Calculated properties

Crystal & Space group & System & Functional & Remark & Result \\
\hline
MnAl$_{1-x}$Ir$_{x}$ (x = 0.25) & P4/mmm & random-alloy phase & DFT-r2SCAN & - & ΔH$_{f}$ -0.37 eV/atom \\
D8m Cr$_{5}$Si$_{3}$ & - & dilute solid solution of arsenic & DFT-r2SCAN & it replaces Si; with a chemical potential of -0.35 eV for the replaced atom & heat of solution with respect to the pure elemental solute 0.13 eV \\
Ag$_{2}$MgSiSe$_{3}$S & Cm & vacancy on the S sublattice ($\mathrm{V_{S}}$) & DD-RSH-CAM & - & (0/2+) transition level above the valence band 0.83 eV; (0/2+) transition level below the conduction band 1.60 eV; (−/0) acceptor level above the valence band 1.95 eV; (−/0) acceptor level below the conduction band 0.48 eV \\
YCoB & P4/nmm & - & r2SCAN+rVV10 & - & nearest-neighbour Co–B distance 2.00 Å; nearest-neighbour Y–B distance 2.81 Å \\